Within r²SCAN, Sr2BeSi2O7 [P42/mnm] is found to have a crystallographic density Dx of 3.87 g/cm³, a formation energy with respect to competing phases of 29 meV per atom and a cohesive energy Ec of 6.24 eV per atom.